Compound & Case & Functional & Remark & Increase in s-electron count within the atomic sphere relative to the same atom without the defect \\
\hline
amorphous InGaZnO4 & Ga atom (with a share of the trapped electrons; neighbours O at 1.93, 1.94 and 2.00 Å; nearest metal In at 2.63 Å; 1.86 Å from the defect) at an O vacancy (charge 0; the missing O was bonded to 1 In and 2 Ga; nearest metals Ga at 1.9 Å, In at 2.2 Å, Ga at 3.0 Å, In at 3.0 Å and Zn at 3.5 Å) & r²SCAN & a learned potential made the glass; includes a lasting rearrangement of the glass & 0.10 \\